formula & symmetry & system & method & remark & ΔE$_{sub}$ [eV] \\
\hline
Ge$_3$N$_4$ (trigermanium tetranitride) & I$\bar{4}$3d & S at the N position, 1 of 16 replaced & DFT-PBE & doubtful & 2.27 \\
GeRu$_4$Si$_3$ & R3 & Co at the Ru position (next to 1 Ge, 6 Ru and 6 Si), 1 of 16 replaced & PET-OMat-S+D3(BJ) (machine-learned potential) & - & 0.21 \\
tin germanide SnGe$_{15}$ & P3m1 & Sb at the Ge position (site 5 of 15), 1 of 45 replaced & r2SCAN+D3(BJ) & doubtful: it includes the strain energy of another functional's geometry & 0.85 \\
TaWS3Te & P3m1 & V substituting for Ta, 1 in 4 & SevenNet-0 (machine-learned potential) & doubtful: it includes the strain energy of another functional's geometry & 0.89 \\
platinum germanide Pt$_2$Ge & P31m & Ga at the Ge position (site 2 of 2), 1 of 9 replaced & LAK & doubtful: it includes the strain energy of another functional's geometry & -0.49 \\
Sc2ZrAs2Se2 & Pmmm & P substituting for Se (next to 2 Sc and 2 Zr), 1 in 8 & DFT (LDA) & - & 1.16 \\
iron nickel arsenide FeNiAs$_4$ & R$\bar{3}$m & Ru at the Fe position, 1 of 4 replaced & DFT (LDA) & doubtful: it includes the strain energy of another functional's geometry & 0.08 \\
Zn3S2Se & R3 & In substituting for Zn (site 4 of 4), 1 in 12 & DFT (LDA) & doubtful: it includes the strain energy of another functional's geometry & 1.62 \\
hafnium tin sulfide HfSnS$_4$ & P$\bar{3}$m1 & vanadium at the Sn position, 1 of 4 replaced & PBE+D3(BJ) & - & -0.32 \\
gallium aluminum arsenide Ga$_3$AlAs$_4$ & P3m1 & Si at the Al position, 1 of 4 replaced & RPBE & doubtful: it includes the strain energy of another functional's geometry & 1.68 \\
β-anhydrous magnesium chloride & P$\bar{3}$m1 & S at the Cl position, +1% biaxial strain in the (0001) plane, 1/36 doping & MACE-MPA-0+D3(BJ) (machine-learned potential) & - & 2.55 \\
WMoS4 & Pmma & Re substituting for Mo, 1 in 4 & DFT-PBE & doubtful: it includes the strain energy of another functional's geometry & 1.91 \\
Ga$_4$S$_2$SeTe & P3m1 & Sb at the Te position, 1 of 4 replaced & PET-OMat-S+D3(BJ) (machine-learned potential) & - & 0.94 \\
ThOs2Si2 & I4/mmm & Ru substituting for Os, 1 in 10 & DFT-r2SCAN & - & -0.45 \\
magnesium zinc oxide Mg$_4$ZnO$_5$ & R$\bar{3}$m & Li at the Mg position (site 2 of 2), 1 of 16 replaced & DFT-PBEsol & - & 3.37 \\
GaN (gallium mononitride) & - & Sn at the Ga position, 1 of 18 replaced & DFT-r2SCAN & doubtful: it includes the strain energy of another functional's geometry & 3.37 \\
CSi$_3$ & P3m1 & As at the C position (site 1 of 2), 1 of 8 replaced & DFT-PBE & - & 0.11 \\
magnesium copper oxide Mg$_3$CuO$_4$ & Pm$\bar{3}$m & Au at the Cu position, 1 of 4 replaced & DFT-PBEsol & - & 2.38 \\
indium aluminum nitride In$_2$AlN$_3$ & P3m1 & O at the N position (site 6 of 6), 1 of 18 replaced & PBE+D3 & doubtful: it includes the strain energy of another functional's geometry & -1.78 \\
AgGaSSe & P$\bar{4}$ & Hg at the Ga position (next to 4 S), 1 of 8 replaced & DFT-PBEsol & - & 2.12 \\
tantalum niobium carbide TaNbC & C2/m & N at the C position, +1.5% biaxial strain in the (11$\bar{2}$0) plane, 1/8 doping & DFT-PBE & doubtful & -0.83 \\
La-Pt-Zn compound LaPt$_2$Zn & P6$_3$/mmc & In at the Zn position (site 1 of 3), 1 of 6 replaced & PET-MAD-S 1.6 (machine-learned potential) & - & 0.46 \\
Ga$_3$InS$_3$Se & P3m1 & As at the Se position, 1 of 4 replaced & PBE+D3(BJ) & - & 1.70 \\
alpha-trisilicon tetranitride & - & C at the N position (site 3 of 4), 1 of 16 replaced & DFT-PBE & - & 3.49 \\
gallium aluminum nitride Ga$_3$AlN$_4$ & Pm & Pb at the Al position, 1 of 4 replaced & DFT-PBEsol & - & 5.95 \\
GeO$_4$Si & Cmmm & Cl at the O position (next to 2 Ge and 1 Si), 1 of 16 replaced & SevenNet-l3i5 (machine-learned potential) & - & 5.11 \\
V2AlC MAX phase & P63/mmc & Zn substituting for Al, 1 in 8 & DFT-PBE & - & 0.56 \\
rubidium tantalum oxide Rb$_3$TaO$_8$ & I$\bar{4}$2m & F at the O position (site 1 of 2), 1 of 16 replaced & DFT (LDA) & - & -1.90 \\
GaSSeTl & P3m1 & I at the Se position (next to 3 Ga), 1 of 8 replaced & MACE-MPA-0+D3(BJ) (machine-learned potential) & - & 0.08 \\
AsBiGaIn & R3m & Zn at the In position, 1 of 7 replaced & DFT-r2SCAN & - & 0.34 \\
Cd$_4$SSe$_3$ & P$\bar{4}$3m & In at the Cd position, 1 of 16 replaced & PET-OMat-S (machine-learned potential) & - & 0.34 \\
scandium copper silicide ScCuSi & P$\bar{6}$2m & In at the Si position (next to 6 Cu and 3 Sc), 1 of 9 replaced & PET-MAD-S 1.6 (machine-learned potential) & - & 0.86 \\